DFT results

Formula, Symmetry, Functional, Result
Zr2Ni2Pd, #127, r2SCAN meta-GGA, DOS at the Fermi level 0.63 per eV per atom
ordered InAs0.875P0.125, #216, r2SCAN+rVV10, effective mass of electrons 0.03 m_e
CrFeAs, #189, r2SCAN meta-GGA, DOS at the Fermi level 0.70 per eV per atom
Sc12Ni6Bi, #204, r2SCAN meta-GGA, formation energy -0.41 eV per atom
La2FeGaO6, #14, r2SCAN+U shifted to the HSE06 gap, static refractive index n(0) 2.14; ε_inf 4.58; index of refraction n for 589 nm light 2.20; Δn (long-wavelength limit) 0.030; optical birefringence at 589 nm 0.032; V-number 27
C16H13NO5, #2, r2SCAN+rVV10, distance to the convex hull 344 meV/atom; E_coh per atom 5.09 eV per atom; ρ 1.55 g cm⁻³
C16H18Cu4I4N6, P-1, r2SCAN+rVV10, energy separation between the two highest valence bands 0.00 eV
C10H16BrN2O2S4Sb, #2, r2SCAN+rVV10, antimony 5p occupation number per atom 2.1; occupied Sb 5p band center relative to the valence band maximum -2.94 eV; carbon 2p occupation number per atom 2.7; occupied C 2p band center relative to the valence band maximum -5.55 eV; oxygen 2p occupation number per atom 4.5; occupied O 2p band center relative to the valence band maximum -3.83 eV
AuSn2As, #166, r2SCAN meta-GGA, V_zz at the Sn nucleus -2.13 ×10²¹ V/m²; quadrupole asymmetry parameter for tin 0.00; V_zz at the As nucleus 0.81 ×10²¹ V/m²; quadrupole asymmetry parameter for arsenic 0.00; size of the As NMR quadrupolar coupling C_Q 6.12 MHz; frequency of the uppermost As NQR line 3.06 MHz
Pt3Sb2, Ibam, r2SCAN meta-GGA, computed band gap with SOC 0.00 eV
Li2YPuF8, #82, r2SCAN shifted to the HSE06 gap, direct optical absorption onset E_onset at 1 μm⁻¹ 4.25 eV; computed E_onset − E_g 0.54 eV; direct optical absorption onset E_onset at 10 μm⁻¹ 7.73 eV; α_dir(589 nm) 0.00 per μm; maximum theoretical PV efficiency for a 0.5-micrometer-thick absorber (direct absorption only) 0.1 %
SrV4O9, P4/n, r2SCAN+U, Pugh ratio (K/G) 1.38; longitudinal elastic wave velocity (v_l) 5.26 km/s; transverse sound velocity 3.19 km/s; v_m 3.52 km/s; characteristic Debye temperature Θ 443 K; minimum lattice thermal conductivity κ_min 1.2 W/m-K
Zr5Re24, #217, r2SCAN meta-GGA, DOS at the Fermi level 0.79 per eV per atom
Ag6InGa8, R-3, r2SCAN meta-GGA, unscreened free-carrier plasma energy ħω_p 5.48 eV; minimum Drude plasma frequency over polarization directions 4.04 eV; lowest volume plasmon energy E_p 11.47 eV; localized surface plasmon resonance quality factor −ε_1/ε_2 at 633 nm 0.93; total solar absorptance of an opaque surface 21 %; visible light transmission (VLT) through a 10 nm film 15 %
langasite-type Sr3Al3NbSi2O14, -, r2SCAN meta-GGA, single-crystal elastic constant C11 165 GPa; single-crystal elastic constant C12 65.1 GPa; single-crystal elastic constant C13 75.6 GPa; single-crystal elastic constant C33 207 GPa; single-crystal elastic constant C44 63.7 GPa; single-crystal elastic constant C14 -4.7 GPa
Cu3Co4O12, #204, r2SCAN+U, "unscreened free-carrier plasma energy ħω_p 1.53 eV; lowest volume plasmon energy E_p 8.30 eV; total solar absorptance of an opaque surface 68 %; visible light transmission (VLT) through a 10 nm film 42 %; mean ε2 over 800–2500 nm (interband only, no Drude term) 6.0"